First-principles data

r2SCAN+D3(BJ) predicts that V substituting for Sc (site 1 of 2) in Sc2S3 (space group Fddd) (1 in 16) has a net spin magnetization integrated over the cell of 2 μB and a maximum site-projected spin moment of 1.770 μB.
HSE06 gives Ti$_{2}$NbIn (space group Fm$\bar{3}$m) a DOS within ~0.2 eV of E$_{F}$ of 0.685 states/eV per atom and an average electron speed at the Fermi level of 4.586 10⁵ m/s.
LDA (VWN) predicts that a two-dimensional (2D) nanosheet of monoclinic W2ReS5Se (space group Cm, monoclinic) (1-layer-thick film) has a DOS within ~0.2 eV of E$_{F}$ of 0.491 states/eV per atom.
PBEsol predicts that the (100) surface plane of Co$_{2}$Cu$_{5}$ (space group C2/m) (8.2-Å-thick slab) has a net spin moment of 0.46 μB/atom.
LDA gives YbAu2 (space group I4/mmm) a DOS within ~0.2 eV of E$_{F}$ of 0.329 states/eV per atom and an average electron speed at the Fermi level of 7.156 10⁵ m/s.
PBEsol gives ordered Pt$_{3}$Si$_{0.75}$Ge$_{0.25}$ (space group P$\bar{4}$2m) a formation energy per atom of -0.48 eV atom⁻¹.
HSE12 gives Nb$_{6}$PtAg (space group Pm$\bar{3}$) a DOS within ~0.4 eV of E$_{F}$ of 0.766 states/eV per atom.
WC predicts that IrB$_{2}$ (space group Pmmn) (remark: doubtful: it includes the strain energy of another functional's geometry) has a formation energy per atom of -0.11 eV atom⁻¹.